Calculated properties

LuCuSi in P63/mmc, no. 194 (cell and coordinates from the r²SCAN meta-GGA) was studied in r2SCAN + spin-orbit coupling, where its ⟨v_F⟩ equals 5.16 ×10⁵ m/s.

the gas-phase dissociative electron attachment e⁻ + SiCl(OH)3 → Si(OH)3 + Cl⁻ was studied in ωB97M-V//ωB97X-D3(BJ) (remark: not checked against measurements), where its E_th (thermochemical, 0 K) equals 1.57 eV.

Within DFT-r2SCAN, oxygen vacancy in amorphous In–Ga–Zn–O (In:Ga:Zn = 3:1:2) (averaged over samples) (remark: a learned potential made the glass; not checked against measurements; the RPA puts such levels lower in energy; some of its traps are shallow in r2SCAN, and may ionise in a larger cell) is found to have an energy separation E_C − E_T for the +2/0 transition between the lowest-energy sites of the two charge states of -0.57 eV.

Within HISS, the H interstitial near the interface between HfO2/SiO2 and Si0.75Ge0.25(001) strained to Si (0.7 Å into the amorphous SiO2 from interface 4, the lower (001) face of Si0.75Ge0.25 against SiO2, bonded to 1 O at charge +1, bonded to 1 Si at charge -1) (remark: one site in one model; not converged with the cell's size; its depth differs with its charge; the same calculation in HSE06 missed its lab check) is found to have a thermodynamic charge transition level ε(+1/-1) referenced to the Si0.75Ge0.25 valence band maximum of 0.30 eV.

Sodium incorporated on the aluminum sublattice (Na_Al) in nickel monoaluminide in Pm-3m, no. 221 (element-rich limits at μ_i = μ_i(pure element) or where a vacancy formation energy reaches zero, other compounds neglected) was studied in DFT-r2SCAN (remark: not checked against measurements), where its defect formation energy of dissolved Na, Ni-rich chemical potentials, bulk Na reference equals 1.72 eV and its defect formation energy of dissolved Na, Al-rich chemical potentials, bulk Na reference equals 2.78 eV.

Within r2SCAN+rVV10//rev-vdW-DF2, an adlayer of CH on Cu(111) (0.9 nm² cell) (remark: the surface itself rearranges) is found to have an average formation energy per adsorbate at a coverage of 6.7 nm⁻², relative to gas-phase CH4 and H2 of 2.44 eV and an average formation energy per adsorbate at a coverage of 10.0 nm⁻², relative to gas-phase CH4 and H2 of 2.64 eV.

the reaction Ti(CH3CH(CH3)O)4* → Ti(CH3CH(CH3)O)3(CH3C(CH3)O)* + H* on Al-terminated Al3Ti(110) was studied in harmonic transition-state theory on rev-vdW-DF2 (remark: this method missed its lab check on barriers; a lower minimum than the products' lies just after the saddle), where its log10 of the backward rate constant in site⁻¹ s⁻¹ at 300 °C and unit coverages equals 3.6.

Within HSE06 on r2SCAN geometries, an O atom (bonded to 3 Ga; 3.47 Å from the defect) at interstitial H (charge -1; as H on metal; nearest metals Ga at 1.5 Å, Ga at 2.3 Å, Ga at 3.0 Å, Ga at 3.4 Å and Ga at 3.5 Å) in non-crystalline Ga2O3 (remark: such values missed their lab check; a learned potential made the glass; usually not the lowest form at this charge; includes a lasting rearrangement of the glass) is found to have an electric quadrupole coupling constant C_Q of the O-17 nucleus of 6.31 MHz.